## quartz (SiO2) in P3_221, As–As complex (As_Si–As_Si), charge +1, spin 1/2, about C1 symmetry, nucleus: O with 1 Si at 1.64 Å and 1 As at 1.71 Å, 1.71 Å from the atom with the most spin
HSE06 results
remark: this charge is never the stable one
¹⁷O A-tensor eigenvalue of smallest magnitude: -28.9 MHz
¹⁷O A-tensor eigenvalue of intermediate magnitude: -29.2 MHz
principal component of A(¹⁷O) with the largest absolute value: -49.9 MHz
core correction A_1c to the ¹⁷O Fermi-contact hyperfine coupling: 4.13 MHz

## monoclinic HfO2 in P2_1/c, Si–N complex (Si_Hf–N_O), charge +2, spin 1/2, on the O site with 3 Hf at a mean 2.08 Å, about C1 symmetry, nucleus: O with 3 Hf at 2.04 to 2.13 Å, 2.66 Å from the atom with the most spin
HSE06 results
¹⁷O A-tensor eigenvalue of smallest magnitude: -0.73 MHz
¹⁷O A-tensor eigenvalue of intermediate magnitude: -1.09 MHz
principal component of A(¹⁷O) with the largest absolute value: -6.89 MHz
core correction A_1c to the ¹⁷O Fermi-contact hyperfine coupling: 1.39 MHz

## InGaZnO4 in P2/m, Zn on In's site, Ga and Zn ordered in rows, charge +1, spin 1, on the In site with 6 O at a mean 2.19 Å, about Cs symmetry, nucleus: O with 2 Zn at 2.06 to 2.09 Å and 2 In at 2.19 to 2.24 Å, with the most spin, mean of 2 alike
HSE06 results
¹⁷O A-tensor eigenvalue of smallest magnitude: 21.0 MHz
¹⁷O A-tensor eigenvalue of intermediate magnitude: 22.6 MHz
principal component of A(¹⁷O) with the largest absolute value: -86.9 MHz
core correction A_1c to the ¹⁷O Fermi-contact hyperfine coupling: 32.4 MHz

## α-Al2O3, vacancy–Ge complex (V_Al–Ge_Al), charge -1, spin 1/2, about C1 symmetry, nucleus: O with 3 Al at 1.77 to 1.84 Å, 2.7 Å from the atom with the most spin
HSE06 results
¹⁷O A-tensor eigenvalue of smallest magnitude: 0.00 MHz
¹⁷O A-tensor eigenvalue of intermediate magnitude: 0.04 MHz
principal component of A(¹⁷O) with the largest absolute value: -14.0 MHz
core correction A_1c to the ¹⁷O Fermi-contact hyperfine coupling: 3.55 MHz

## monoclinic ZrO2 in P21/c, interstitial C, charge +1, spin 1/2, about C1 symmetry, nucleus: O with 1 C at 1.40 Å and 3 Zr at 2.19 to 2.41 Å, 1.4 Å from the atom with the most spin
HSE06 results
remark: this charge is never the stable one
¹⁷O A-tensor eigenvalue of smallest magnitude: -0.72 MHz
¹⁷O A-tensor eigenvalue of intermediate magnitude: -2.16 MHz
principal component of A(¹⁷O) with the largest absolute value: -47.8 MHz
core correction A_1c to the ¹⁷O Fermi-contact hyperfine coupling: 10.8 MHz

## wurtzite ZnO, Mn at the Zn position, charge +1, spin 2, about Cs symmetry, nucleus: O with 1 Mn at 1.90 Å and 3 Zn at 2.02 to 2.07 Å, 1.9 Å from the atom with the most spin
HSE06 results
¹⁷O A-tensor eigenvalue of smallest magnitude: -0.56 MHz
¹⁷O A-tensor eigenvalue of intermediate magnitude: -7.88 MHz
principal component of A(¹⁷O) with the largest absolute value: -9.18 MHz
core correction A_1c to the ¹⁷O Fermi-contact hyperfine coupling: 0.74 MHz

## bixbyite In2O3 in Ia-3, Li on In's site, charge -1, spin 1/2, on the In site with 6 O at a mean 2.19 Å, about C1 symmetry, nucleus: O with 1 Li at 2.09 Å and 3 In at 2.15 to 2.18 Å, 2.92 Å from the atom with the most spin
HSE06 results
remark: this charge is never the stable one
¹⁷O A-tensor eigenvalue of smallest magnitude: 0.77 MHz
¹⁷O A-tensor eigenvalue of intermediate magnitude: 1.16 MHz
principal component of A(¹⁷O) with the largest absolute value: -18.4 MHz
core correction A_1c to the ¹⁷O Fermi-contact hyperfine coupling: 5.28 MHz